Computed values

[r2SCAN] tetragonal TiAu4 (I4/m), +0.8% biaxial strain in the (110) plane: cell parameter along the c axis = 4.003 angstrom, volumetric mass density = 16.27 g/cm3, mean nearest-neighbor separation = 2.813 angstrom, d_min(Au–first shell) = 2.805 angstrom, distance from gold to the furthest atom in its first coordination sphere = 3.067 angstrom, lattice strain perpendicular to the (110) planes = -0.992 % [measured: unstrained TiAu4 (NiMo4 type, I4/m): c = 4.002 Å]